First-principles data

Calculations on Bi(NMe2)3 adsorbed on bare Cu(111) (not dissociated, surface concentration 0.67E14 cm-2) with rev-vdW-DF2 (remark: partly dissociated, with a bond stretched by over 18%; at best metastable, as a reacted form is lower in r2SCAN+rVV10) yield a shortest Bi-Cu bond length between adsorbate and surface of 2.74 angstrom.